Calculated properties

crystal & space group & case & method & remark & result \\
\hline
TiSi$_{2}$ (titanium disilicide) & Fddd, no. 70 & Co diffusion by exchange with a vacancy, from substitutional Co on the Si sublattice plus an Si vacancy, the most stable pair having Co on an Ti site, lattice parameters a < b < c, chemical-potential rich limits set by the pure elements or by vacancies forming spontaneously, other phases neglected & optB86b-vdW on r2SCAN geometries & the same calculation in r2SCAN missed its lab check; an upper bound; diffusion in real samples may be far faster & E$_{a}$ for diffusion, equilibrium c$_{v}$, Ti-rich 1.95 eV; E$_{a}$ for diffusion, equilibrium c$_{v}$, Si-rich 2.78 eV \\
SiO2 on Si3N4 & - & Si atom (bonded to 4 O at 1.66 to 1.79 Å and 1 N at 1.71 Å; bonded to the added O; 0.2 Å into the amorphous SiO2 from the interface) at interstitial O (charge -2; 0.8 Å into the amorphous SiO2 from the interface) in a stack & HSE06 ΔSCF & atoms' shifts narrowly missed their lab check; one small model of the interface; atoms move off their sites; the frozen core made Si's shifts 12% too large in test molecules & ΔBE (Si 2p, same atom, with defect minus without) -2.07 eV \\
hydroxylated monoclinic HfO2(-111), with 2.3 terminal OH and 2.3 bridging OH per nm² & - & recoil ejection of H from the surface, kick along the outward normal to the H atom, which has 1 H-O bond to the surface and is outermost, 1.31 nm² cell at 0 K, one trajectory after a recoil of 5.892 eV & r2SCAN molecular dynamics & - & H kinetic energy perpendicular to the surface at 1.69 fs 4.04 eV; H kinetic energy perpendicular to the surface at 3.93 fs 1.44 eV; H kinetic energy perpendicular to the surface at 8.69 fs 0.24 eV; H kinetic energy perpendicular to the surface at 16.61 fs 0.21 eV; H kinetic energy perpendicular to the surface at 24.5 fs 0.20 eV \\
gaseous H2S2 & - & name: disulfane & binary-encounter-Bethe (BEB) theory on G0W0 levels//ωB97X-D3(BJ) & not checked against measurements & total cross section for ionization by electron impact at 12 eV 0.629 Å²; total cross section for ionization by electron impact at 15 eV 1.83 Å²; total cross section for ionization by electron impact at 20 eV 3.94 Å²; total cross section for ionization by electron impact at 30 eV 6.61 Å²; total cross section for ionization by electron impact at 50 eV 8.38 Å²; total cross section for ionization by electron impact at 70 eV 8.47 Å² \\
quartz-type germanium dioxide & - & vacancy-Al pair (V$_{\mathrm{O}}$–Al$_{\mathrm{Ge}}$), charge +1, atom: Al with 4 O at 1.70 to 1.97 Å, part of the defect & PBEsol ΔSCF on r2SCAN geometries & such values missed their lab check, which had only other elements & ΔE$_{B}$(Al 2p) relative to Al_Ge (q = -1) 1.76 eV \\
pristine In$_{0.5}$Ga$_{0.5}$As (110) facet & - & surface Ga atom (bonded to 2 As, and to 2 F of the adsorbate; 0.2 Å below the adsorbate-free surface's top heavy atom) beside reacted ClF3 (split into Cl (on As and In), F (on Ga), F (on In) and F (on Ga and In)), θ = 0.69 nm⁻² & r2SCAN on r2SCAN+rVV10 geometries & the alloy is an ordered stand-in; other products may be lower & ground-state q$_{Bader}$(Ga) 1.26 e; final-state Bader charge of Ga, including the core-hole charge 1.33 e \\
bare monoclinic ZrO2(-111) & - & surface Zr atom (bonded to 6 O, and to C of the adsorbate; 0.9 Å below the adsorbate-free surface's top heavy atom) beside intact adsorbed ZnEt2, coverage 0.75 per nm² & r2SCAN ΔSCF on r2SCAN+rVV10 geometries & its lab check passed, but had no case like this; less sure for a transition metal in a compound & Zr 3d5/2 chemical shift referenced to the substrate's own Zr 3d5/2 line -0.03 eV; initial-state part of BE(Zr 3d5/2) − BE(substrate Zr 3d5/2) -0.01 eV; screening component of the substrate-referenced zirconium 3d5/2 binding-energy shift -0.02 eV \\
extra rhodium atom in amorphous SiOₓ where x = 1.5 & - & charge state q = -1, electron chemical potential at midgap, average over the cells' most stable sites & PBEsol on r2SCAN geometries & not checked against measurements; the glass is a bond-switching model & E$_{sol}$ vs. bulk Rh 1.37 eV; solution energy relative to a free rhodium atom -5.30 eV \\
CaO & Fm-3m & in shear on (110) along [1-10], other stresses relaxed & r²SCAN & on a k-mesh that may miss the band edges & calculated energy gap E$_{g}$ at a shearing strain of 0% 4.20 eV; calculated energy gap E$_{g}$ at a shearing strain of 1.4% 4.16 eV; calculated energy gap E$_{g}$ at a shearing strain of 3.5% 4.10 eV; calculated energy gap E$_{g}$ at a shearing strain of 7% 4.02 eV; calculated energy gap E$_{g}$ at a shearing strain of 10.5% 3.95 eV \\
gaseous Fe(CO)(NO)2 & - & name: carbonyldinitrosyliron & ωB97M-V//ωB97X-D3(BJ) & not checked against measurements; spin-contaminated & vertical electron affinity (VEA) 1.22 eV \\
interstitial H in the HfO$_{2}$/Ge(001) interface region & - & 3.8 Å into the amorphous HfO2 from interface 1, the upper (001) face of Ge against HfO2, bonded to 1 O at charge +1, bonded to 3 Hf at charge -1 & HSE06 & one site in one model; its rebonding leaves an atom further out short of a bond; this method missed its lab check & a$_{iso}$ (73Ge, atom with the most spin, q = 0) -138.3 MHz \\
rutile tin dioxide & P4$_{2}$/mnm, no. 136 & H-Zn pair (H$_{\mathrm{i}}$–Zn$_{\mathrm{Sn}}$), charge 0, spin 1/2, about C1 symmetry, nucleus: Sn with 6 O at 2.01 to 2.07 Å, 4.72 Å from the atom with the most spin & r2SCAN on HSE06 geometries & - & Voronoi spin population of the atom -0.001 electrons \\